With r²SCAN+rVV10, we obtain for AlN in the NaCl (B1) structure containing 41.7% erbium on the metal sites (zero stress, one Al<sub>28</sub>Er<sub>20</sub>N<sub>48</sub> special quasirandom structure (SQS)) a cell volume normalized per cation site of 22.74 Å^3.